First-principles data

[optB88-vdW//rev-vdW-DF2] cyclo[C(C(CH2)2)CH(O)CHC(CH)CHCH](ads) → cyclo[C(C(CH2)2)CH(O)CHC(C)CHCH](ads) + H(ads) on Ru(0001) (remark: the same calculation in rev-vdW-DF2 missed its lab check): activation barrier relative to the adsorbed reactant = 0.38 eV